First-principles data

crystal  space group  case  theory  result  measured
LaMg  Pm-3m  in the unit cell of LaZn  DFT (PBEsol)  N(E) within ~0.2 eV of EF 0.845 states/eV per atom; Fermi-surface average of vF 4.837 10⁵ m/s; orientationally averaged unscreened plasma frequency 4.952 eV; ρ0λ averaged over transport directions 11.07 10⁻¹⁶ Ω m²  -
Zr3NbC4  R-3m  (0001) plane strained biaxially by +2%, remaining dimensions unchanged  revTPSS  N(E) within ~0.2 eV of EF 0.276 states/eV per atom  -
ZrMoS4  P2/m  -  DFT (r2SCAN)  N(E) within ~0.2 eV of EF 0.612 states/eV per atom  -
SnCd4SeTe4  Cm  in the unit cell of SnGe4SeTe4  DFT (LDA)  N(E) within ~0.2 eV of EF 0.174 states/eV per atom  -
HfVSSe3  -  isolated sheet  DFT (LDA)  N(E) within ~0.2 eV of EF 0.552 states/eV per atom; near-EF spin polarization 75.63 %; largest atomic spin magnetic moment 1.105 μB  -
VMoTe4  P-6m2  in the unit cell of TaMoTe4  rev-vdW-DF2  N(E) within ~0.2 eV of EF 0.277 states/eV per atom; near-EF spin polarization -31.89 %; largest atomic spin magnetic moment 0.905 μB  -
BaCrSb2  I4/mmm  uniaxial [001] strain of -0.8%  DFT (PBEsol)  N(E) within ~0.2 eV of EF 0.759 states/eV per atom; largest atomic spin magnetic moment 3.094 μB; E_strained − E_unstrained 0.254 meV per atom; longitudinal stress in uniaxial tension (+) or compression (−) -0.286 GPa  -
NbMoN2  P-6m2  -  DFT (PBE)  N(E) within ~0.2 eV of EF 0.419 states/eV per atom  -
Pd2Si  P-62m  -3% biaxial strain in the (0001) plane, other dimensions held  DFT (LDA)  N(E) within ~0.2 eV of EF 0.193 states/eV per atom; E_strained − E_unstrained 40.21 meV per atom; ⟨σ∥⟩ (tension positive) -17.26 GPa  -
RuNiCo3  I4mm  on the lattice of RuNiAl3  DFT (PBE)  N(E) within ~0.2 eV of EF 1.247 states/eV per atom; near-EF spin polarization -51.95 %; largest atomic spin magnetic moment 1.992 μB; orientationally averaged unscreened plasma frequency 4.194 eV; ħω_p,ab 4.150 eV; ħω_p,c 4.280 eV  -
PtMoS4  P-6m2  -  DFT (r2SCAN)  N(E) within ~0.2 eV of EF 0.486 states/eV per atom  -
NiIr  Pm-3m  at a pressure of 1.5 GPa  DFT (PBEsol)  N(E) within ~0.2 eV of EF 1.142 states/eV per atom; Fermi-surface average of vF 4.074 10⁵ m/s  -
CrNbTe4  -  isolated sheet  DFT (PBEsol)  N(E) within ~0.2 eV of EF 0.462 states/eV per atom; near-EF spin polarization -15.32 %; largest atomic spin magnetic moment 2.548 μB  -
WC-type NbN  -  at a pressure of 3 GPa  DFT (PBE)  N(E) within ~0.2 eV of EF 0.114 states/eV per atom  -
Hf2Zr2C3P  R-3m  -  DFT (r2SCAN)  N(E) within ~0.2 eV of EF 0.142 states/eV per atom  -
TiZr2NbSi4  Pmmm  -1.2% biaxial strain in the (001) plane  DFT (PBE)  N(E) within ~0.2 eV of EF 0.475 states/eV per atom  -
Fe3Ni2  P4/mmm  +2.4% biaxial strain in the (001) plane  DFT (PBE)  N(E) within ~0.2 eV of EF 0.723 states/eV per atom; near-EF spin polarization -55.92 %; largest atomic spin magnetic moment 2.695 μB; ⟨σ∥⟩ (tension positive) 4.426 GPa  unstrained Fe0.6Ni0.4 (alloy, Fm-3m): ordered moment 2.44 μB (polycrystal, for Fe, 298 K, disordered, neutron scattering)
PdAu3Ag  P3m1  -  DFT (r2SCAN)  N(E) within ~0.2 eV of EF 0.304 states/eV per atom  -
GaAl3  C2/m  -3% biaxial strain in the (001) plane  DFT (PBE)  N(E) within ~0.2 eV of EF 0.397 states/eV per atom; E_strained − E_unstrained 4.678 meV per atom; ⟨σ∥⟩ (tension positive) -0.908 GPa  -
Ag5NiSn2  Pmm2  at a pressure of 12 GPa  WC  N(E) within ~0.2 eV of EF 0.315 states/eV per atom  -
AuCr2FeO4  C2/m  -  DFT (PBE)  N(E) within ~0.2 eV of EF 0.337 states/eV per atom; near-EF spin polarization -98.08 %; largest atomic spin magnetic moment 2.754 μB  -
HfNbC2  P4/mmm  -  DFT (PBEsol)  N(E) within ~0.2 eV of EF 0.304 states/eV per atom; Fermi-surface average of vF 6.931 10⁵ m/s  -
NbWS2Se2  P-6m2  -  LDA+SOC  N(E) within ~0.2 eV of EF 0.481 states/eV per atom  -
AgCuAl2  P-6m2  -  DFT (r2SCAN)  N(E) within ~0.2 eV of EF 0.216 states/eV per atom; Fermi-surface average of vF 9.310 10⁵ m/s  -
Zr2Al  I4/mcm  (001) plane strained biaxially by +1.6%, remaining dimensions unchanged  DFT (PBEsol)  N(E) within ~0.2 eV of EF 1.134 states/eV per atom; E_strained − E_unstrained 7.189 meV per atom; ⟨σ∥⟩ (tension positive) 3.405 GPa  -
CrB-type SrSi  Cmcm  -  DFT (LDA)  N(E) within ~0.2 eV of EF 0.392 states/eV per atom  -
NiS  Fm-3m  -  DFT (PBEsol)  N(E) within ~0.2 eV of EF 0.658 states/eV per atom; Fermi-surface average of vF 7.036 10⁵ m/s; G_VRH 53.72 GPa; Young's modulus E in the Hill approximation 144.7 GPa; elastic constant C11 311.1 GPa; elastic constant C12 81.27 GPa  -
MgCu6Zn  P4/mmm  -  PBEsol+D3(BJ)  N(E) within ~0.2 eV of EF 0.289 states/eV per atom  -
SnWTe4  P-6m2  -3% biaxial strain in the (0001) plane  DFT (LDA)  N(E) within ~0.2 eV of EF 0.421 states/eV per atom  -
L12 Pt3Zn  -  +3% strain along the [001] axis, no transverse cell relaxation  AM05  N(E) within ~0.2 eV of EF 0.945 states/eV per atom  -
Rb4CuPBr3  P-6m2  at a pressure of 1 GPa  DFT (PBE)  N(E) within ~0.2 eV of EF 0.228 states/eV per atom; largest atomic spin magnetic moment 0.023 μB  -
LaPdSn  F-43m  -  DFT (PBEsol)  N(E) within ~0.2 eV of EF 1.680 states/eV per atom; Fermi-surface average of vF 1.962 10⁵ m/s  -